Computed values

WN (space group P6$_{3}$mc), (10$\bar{1}$0) surface, t$_{film}$ = 10.0 Å; PET-MAD-S 1.6 (machine-learned potential); surface energy per unit area: 0.71 J/m2
HfTa$_{2}$C$_{3}$ (space group I4/mmm), (001) surface, t$_{film}$ = 20.2 Å; r2SCAN meta-GGA; mean nearest-neighbour distance: 2.205 Å; slab thickness d between the centres of the outermost atoms: 18.14 Å; minimum nearest-neighbour distance: 2.085 Å
AgCuIn$_{6}$ (space group C2/m), (110) surface, t$_{film}$ = 7.8 Å; DFT (PBE); density of electronic states g(E) within roughly 0.2 eV on either side of the Fermi level: 0.415 states/eV per atom
zinc-blende AlAs (space group F-43m), (110) surface, 16.1 Å film; DFT (PBEsol); electron affinity (EA): 4.45 eV [expt.: AlAs (zincblende, F-43m): electron affinity = 3.5 eV (298 K)]